Computed values

crystal  space group  theory  remark  top zone-centre optical mode [1/cm]
MgAg2Te2  No. 164  AM05  without LO-TO splitting  202